DFT results

According to RPBE-D3//r2SCAN+rVV10, InMe3 adsorbed on α-quartz SiO2(0001) with 9.7 geminal silanols per nm² (adsorbed as the whole molecule, 0.70 per square nanometre) (remark: the same calculation in r2SCAN+rVV10 missed its lab check) has an adsorption energy, negative when adsorption is favourable of -0.47 eV.

According to rev-vdW-DF2//r2SCAN+rVV10, BCl3 on OH/H-terminated Si(100)-(2×1), one of each per dimer, with the OH groups all on one side of the dimer row (adsorbed as the whole molecule, 0.85 per square nanometre) (remark: not checked against measurements; at best metastable, as a reacted form is lower in r2SCAN+rVV10) has an adsorption energy, negative when adsorption is favourable of -1.00 eV.

According to rev-vdW-DF2, adsorbed Ir(CH2CHCH2)3 on Al/Ir-terminated IrAl(110) (remark: this method missed its lab check) has a surface binding energy of the adsorbate, Eb (negative if bound) of -0.73 eV and a reaction energy of formation from solid iridium, gaseous CH4 and gaseous H2 of 10.03 eV.

According to r2SCAN+rVV10, the WCl6 adsorption complex on clean Mo(110) (adsorbed as the whole molecule, 0.89 per square nanometre) (remark: this method missed its lab check; at best metastable, as a reacted form is lower in r2SCAN+rVV10) has an adsorption energy, negative when adsorption is favourable of -4.27 eV.

According to optB88-vdW//rev-vdW-DF2, atomic I adsorbed on Al/Ni-terminated NiAl(110) precovered with 4.3 I per nm² (0.94 nm² of surface per periodic cell) (remark: the same calculation in rev-vdW-DF2 missed its lab check on clean surfaces) has a surface binding energy of the adsorbate, Eb (negative if bound) of -2.33 eV and a coverage-induced change in adsorption energy from the clean surface (positive if weaker) of 0.35 eV.

At the r2SCAN+rVV10 level, SbMe3 adsorbed on hydroxylated α-Al2O3(0001), with 15.3 bridging OH per nm² (adsorbed as the whole molecule, 0.73 per square nanometre) (remark: not checked against measurements) shows an adsorption energy, negative when adsorption is favourable of -0.57 eV.

At the r2SCAN+rVV10 level, AlMe3 adsorbed on Ru(0001), with a full layer of H in fcc hollows (coverage 0.99 per nm², intact) (remark: not checked against measurements; counts from the monomer, though the vapour can be largely dimers) shows an adsorption energy, negative when adsorption is favourable of -0.61 eV.

At the HSE06-D3//r2SCAN+rVV10 level, SiCl4/Ge(100)-(2×1)-H (one H bonded to each dimer atom) (adsorbed as the whole molecule, 0.78 per square nanometre) (remark: not checked against measurements) shows an adsorption energy, negative when adsorption is favourable of -0.50 eV.

At the rev-vdW-DF2//r2SCAN+rVV10 level, PH3 on F-terminated monoclinic ZrO2(-111), 18.0 F per nm² (adsorbed as the whole molecule, 0.75 per square nanometre) (remark: not checked against measurements; the surface is metastable, as it has a lower form; a bond of the surface opens) shows an adsorption energy, negative when adsorption is favourable of -0.55 eV.

At the rev-vdW-DF2 level, NH2 on pristine TiN(111) with an outermost Ti layer (adsorbed as the whole molecule, 1.08 per square nanometre) (remark: the same calculation in r2SCAN+rVV10 missed its lab check) shows an adsorption energy, negative when adsorption is favourable of -4.51 eV.

At the rev-vdW-DF2//r2SCAN+rVV10 level, pyrrole adsorbed on hydroxylated monoclinic HfO2(-111), with 2.3 terminal OH and 2.3 bridging OH per nm² (adsorbed as the whole molecule, 0.76 per square nanometre) (remark: not checked against measurements) shows an adsorption energy, negative when adsorption is favourable of -0.90 eV.

At the ωB97M-V//r2SCAN+rVV10 level, HfCl4 adsorbed at the hydroxylated (001) surface of anatase TiO2, with a terminal OH density of 4.7 nm⁻² (adsorbed as the whole molecule, 0.78 per square nanometre) (remark: not checked against measurements; the real surface's reconstruction is left out) shows an adsorption energy, negative when adsorption is favourable of -1.68 eV.

According to RPBE//rev-vdW-DF2, CO2* on γ-TiAl(110) with Al termination (remark: the same calculation in rev-vdW-DF2 missed its lab check) has a surface binding energy of the adsorbate, Eb (negative if bound) of -0.21 eV and a formation energy (gas-phase references: H2O, CH4, H2) of 1.81 eV.

At the rev-vdW-DF2//r2SCAN+rVV10 level, CO adsorbed on bare rutile SnO2(110) (coverage 0.78 per nm², intact) (remark: electrons probably enter the slab's conduction band, so it's sensitive to the cell and method; a lower structure may have been missed; depends on the slab's thickness; a bond of the surface opens) shows an adsorption energy, negative when adsorption is favourable of -1.20 eV.

At the rev-vdW-DF2 level, trimethyl(pyrrolidino)silane adsorbed on W(110), with half a layer of O in threefold hollows (2×1) (adsorbed as the whole molecule, 0.88 per square nanometre) (remark: not checked against measurements) shows an adsorption energy, negative when adsorption is favourable of -0.92 eV.

According to rev-vdW-DF2, Al(CH3)F2* on Rh(111) (remark: this method missed its lab check; some starts fell apart, so it may be short-lived) has a surface binding energy of the adsorbate, Eb (negative if bound) of -1.18 eV and a reaction energy to form it from solid aluminum and gaseous CH4, HF and H2 of -3.24 eV.

According to rev-vdW-DF2, CH3NCH2 adsorbed on Si-terminated ZrSi2(021) (axes c < a < b) (remark: this method missed its lab check) has a surface binding energy of the adsorbate, Eb (negative if bound) of -1.79 eV and a formation energy (gas-phase references: CH4, NH3, H2) of 1.32 eV.

At the RPBE-D3//r2SCAN+rVV10 level, SiH4 on clean InP(110) (adsorbed as the whole molecule, 0.68 per square nanometre) (remark: the same calculation in r2SCAN+rVV10 missed its lab check) shows an adsorption energy, negative when adsorption is favourable of -0.26 eV.

At the vdW-DF2 level, AlMe2(OiPr) adsorbed on bare Ta(110) (adsorbed as the whole molecule, 0.81 per square nanometre) (remark: the same calculation in r2SCAN+rVV10 missed its lab check; counts from the monomer, though the vapour can be largely dimers; at best metastable, as a reacted form is lower in r2SCAN+rVV10) shows an adsorption energy, negative when adsorption is favourable of -1.71 eV.

According to r2SCAN+rVV10, adsorption structure of H2O2 on bare, non-hydroxylated β-Ga2O3(010) (adsorbed as the whole molecule, 0.73 per square nanometre) (remark: the surface is metastable, as it has a lower form; at best metastable, as a reacted form is lower in r2SCAN+rVV10) has an adsorption energy, negative when adsorption is favourable of -2.41 eV.

According to ωB97M-V//r2SCAN+rVV10, B2H6 on unpassivated amorphous InGaZnO4 (adsorbed as the whole molecule, 0.86 per square nanometre) (remark: not checked against measurements; one small patch, and a learned potential made the glass; at best metastable, as a reacted form is lower in r2SCAN+rVV10) has an adsorption energy, negative when adsorption is favourable of -0.72 eV.

According to rev-vdW-DF2//r2SCAN+rVV10, pyrrole adsorbed on amorphous Si3N4 with 4.3 NH2 and 4.3 NH per nm² (adsorbed as the whole molecule, 0.86 per square nanometre) (remark: not checked against measurements; one small patch, and a learned potential made the glass; the surface is metastable, as it has a lower form) has an adsorption energy, negative when adsorption is favourable of -0.71 eV.